Calculated properties

bixbyite In2O3, bismuth substitutional on indium (BiIn), charge +1, spin 1/2, on the In site with 6 O at a mean 2.19 Å, about C2 symmetry, nucleus: Bi with 6 O at 2.17 to 2.25 Å, part of the defect and with the most spin; DD-PBE0 on HSE06 geometries (remark: the isotropic part lacks core polarization); A_iso(²⁰⁹Bi): 26074 MHz; b for ²⁰⁹Bi (A∥ = a + 2b): 10.3 MHz
reconstructed, unterminated β-Si3N4(0001) slab, one impact of a neutral 25 eV Ar atom, impacting along the normal, in-plane distances 0.67 Å from N (0.5 Å below the top) and 1.64 Å from Si (0.9 Å below the top), at 0 K, when the force on the projectile peaks; PBEsol on r2SCAN geometries (remark: not checked against measurements; one trajectory, not a mean); potential energy relative to the slab at rest and the projectile at infinity: 8.30 eV
GaSe-type AlSe in a parallel bilayer, interlayer slip from the AbbA BccB to the AbbA CaaC stacking, stacking notation starts at the bottom, capitals mark anions; optB86b-vdW (remark: the same calculation in r2SCAN+rVV10 missed its lab check; sensitive to the choice of valence shells); domain wall (DW) width (shear type, Frenkel-Kontorova estimate): 4.38 nm
monoclinic HfO2, aluminum–copper defect pair (Al_{Hf}–Cu_{i}), charge -2, atom: Al with 5 O at 1.86 to 1.99 Å and 1 Cu at 2.56 Å, part of the defect; r²SCAN; Al Bader charge q (ground state): 2.51 e
monoclinic O2Zr, arsenic substitutional on oxygen (AsO), at the O site with 4 Zr neighbors (average distance 2.21 Å), spin moment 1 μB in the +4 charge state and 0 μB in the +3 charge state; HISS (remark: it has rearranged away from the named sites; one charge is never the lowest (negative U); the host also self-traps holes; such barriers missed their lab check, and real ones can be far lower); classical activation energy for hole capture at charge +3, from the CC diagram: 0.43 eV; E_b (Marcus), hole capture, q = +3: 0.38 eV
oxygen vacancy near the HfO2/GaAs(110) interface, interface 1 (upper GaAs(110) against HfO2) + 4.2 Å into a-HfO2, site with 4 bonded Hf; HSE06 (remark: one site in one model); total spin magnetisation in charge state 0: 0.00 μ_B; minimum hafnium–hafnium separation across the vacancy in the 0 charge state: 3.32 Å
P21/c Hf0.5Zr0.5O2 with 3.12% of the cations replaced by Ca and 3.12% by W, fully relaxed, single Hf15Zr15CaWO64 SQS; LDA (remark: not checked against measurements); energy relative to the polar o-phase (Pca2_1): -39.0 meV per formula unit
hydroxylated anatase TiO2(001), with 4.7 terminal OH per nm², surface O atom (bonded to Ti, and to Al of the adsorbate; 0.2 Å below the adsorbate-free surface's top heavy atom) beside the adsorbed product of the step O-H* + AlCl3 → O-AlCl2* + HCl, coverage 0.78 per nm²; PBEsol ΔSCF on r2SCAN+rVV10 geometries (remark: its lab check passed, but had no case like this; the real surface's full reconstruction is left out; the product may have lower forms); BE(O 1s) relative to E_vac of the surface prior to adsorption (single-line experimental calibration): 535.72 eV; O 1s BE shift from the substrate signal: 0.03 eV
diffusion of O toward the bulk at the Al/Ir-terminated IrAl(110) surface, θ_O = 5.9 nm⁻² (3 atoms/cell), least-bound atom, IS: lowest subsurface minimum at depth ≤ 2.15 Å, FS: lowest minimum at depth 2.15–4.3 Å, rest of the adlayer still adsorbed; r2SCAN+rVV10 on rescaled rev-vdW-DF2 geometries (remark: not checked against measurements; metastable, as a structure with another adatom moved lies lower; the saddle leads to a state with another adatom moved; not the effective barrier, as the route passes a lower minimum that would trap the atom); E_TS − E_IS without zero-point energy: 1.88 eV
gaseous Ir(PF3)3, name: tris(trifluorophosphine)iridium; G0W0@ωB97X-D3(BJ)//ωB97X-D3(BJ) (remark: not checked against measurements); binding energy of occupied level 19 counted down from the HOMO, degenerate levels counted once: 22.9 eV; binding energy of occupied level 20 counted down from the HOMO, degenerate levels counted once: 38.5 eV; binding energy of occupied level 21 counted down from the HOMO, degenerate levels counted once: 40.0 eV
P3̅m1 HfS2 with Br at 1.7×10²¹ cm⁻³ on 5.56% of S sites, bulk layered structure, periodically repeated neutral impurities, r2SCAN+rVV10 lattice of the pure host, spin-orbit coupling not included; r2SCAN on r2SCAN+rVV10 geometries (remark: the same calculation in HSE06 missed its lab check); calculated doping-induced band gap change between the host-like band edges: 0.102 eV
gas-phase dissociative ionization e⁻ + MgCp(CF3) → MgCp + CF3⁺ + 2 e⁻; r2SCAN-D4//ωB97X-D3(BJ) (remark: not checked against measurements); thermochemical threshold E_th(0 K): 11.81 eV
CH2CHCCH(a) → CHCHCCH(a) + H(a) on the Rh(100) facet; harmonic transition-state theory on rev-vdW-DF2 (remark: this method missed its lab check on barriers); log10 of the forward rate coefficient in s⁻¹ at 200 °C: 10.2; log10 of the forward rate coefficient in s⁻¹ at 300 °C: 10.7; log10 of the forward rate coefficient in s⁻¹ at 400 °C: 11.1; log10 of the reverse reaction rate per site in s⁻¹ at unit coverages and 300 °C: 8.7; log₁₀ of the surface reaction probability per collision from the gas phase at 300 °C: 0.0
platinum at the coincidence interface joining Ru(0001) to β-Si3N4(0001), solute at the most compressed of the Ru sites, 1.58 nm² of interface per solute, matching 25:3 surface unit cells, rotated 30°, Si3N4 at 2.6% and 2.6% strain; r²SCAN (remark: not checked against measurements; an idealized interface, with no sites tried inside the Si3N4); solute segregation energy, referenced to a substitutional site in bulk Ru (negative values favour segregation): 0.11 eV
α-cristobalite SiO2(101) with 4.9 F per nm², N atom (bonded to 2 H and N, and to Si of the surface) of intact adsorbed N2H4, coverage 0.61 per nm²; r2SCAN+rVV10; length of the N–H bond: 1.02 Å; N-N bond distance: 1.44 Å; adsorbate–substrate bond distance d(N–Si): 2.12 Å; height above the topmost non-hydrogen atom of the adsorbate-free surface: 0.5 Å
LaF3(0001), ligand transfer F* + SiF2Cl2 → Cl* + SiF3Cl, which hands Cl to a top La atom (originally bonded to 9 F), simulation cell with a 1.33 nm² cross-section parallel to the surface; ωB97M-V//r2SCAN+rVV10 (remark: r2SCAN+rVV10 missed its lab check on barriers; a higher saddle may lie on the way; other bonds change too; the saddle covers only part of the step); barrier for the reverse step, starting from the adsorbed products: 0.83 eV